Calculated properties

Q: What does r2SCAN+rVV10 give for the Ta-W-Co compound Ta2W2Co (I4/mmm) (remark: not the ground state)?
A: The magnetization M is 0.35 μB/atom.

Task: estimate the LDA result for the Co-Pt-Pd-Ni compound CoPtPdNi (P2/m).
Answer: magnetization M 0.82 μB/atom

Q: What does LDA give for infinite-layer LaNiO2 (uniaxially strained by +2.4% along [001], zero transverse strain)?
A: The magnetization M is 0.03 μB/atom.

Q: What does HSE12s give for SrFeSb2O6 (R3)?
A: The magnetization M is 0.40 μB/atom.